We ran r²SCAN+U on AgCrNpO<sub>6</sub> [P-31c] and found that its average volume per atom is 12 Å³/atom.

We ran DFT (r2SCAN) on Cr<sub>3</sub>Ir<sub>5</sub> [Amm2] and found that its average volume per atom is 14 Å³/atom.

We ran DFT (r2SCAN) on Ni<sub>5</sub>SSn [P4/mmm] and found that its average volume per atom is 12 Å³/atom.

When IrNi<sub>2</sub> [Cmcm] is calculated with DFT (r2SCAN), the average volume per atom is 12 Å³/atom.

We ran r²SCAN+rVV10 on Br<sub>2</sub>Cl<sub>4</sub>Tl<sub>2</sub>Zr [C2/m] and found that its average volume per atom is 29 Å³/atom.

When Br<sub>8</sub>CeCsSn<sub>2</sub> [P-1] is calculated with r²SCAN+U, the average volume per atom is 40 Å³/atom.

We ran DFT (r2SCAN) on Zr2CuBi3 [P-4m2] and found that its average volume per atom is 24 Å³/atom.

We ran DFT (r2SCAN) on Pd<sub>2</sub>SSe [P-4m2] and found that its average volume per atom is 20 Å³/atom.

When BrGa<sub>2</sub>Hg<sub>2</sub>I [Pmc2<sub>1</sub>] is calculated with r²SCAN+rVV10, the average volume per atom is 30 Å³/atom.

When triclinic perovskite BiNiO<sub>3</sub> is calculated with r²SCAN+U, the average volume per atom is 12 Å³/atom.

We ran DFT (r2SCAN) on Ba<sub>3</sub>O<sub>6</sub>W [P-1] and found that its average volume per atom is 17 Å³/atom.

We ran DFT (r2SCAN) on Gd<sub>2</sub>N<sub>4</sub>Np [Pbam] and found that its average volume per atom is 14 Å³/atom.